First-principles data

[ωB97X-D3(BJ)] gaseous GaH3(OMe2)⁺, doublet, cation of: (dimethyl ether)trihydridogallium: highest Hirshfeld spin population ρ_spin of an individual monatomic H ligand on the central Ga = 0.33, Hirshfeld spin population on the dimethyl ether ligand = 0.03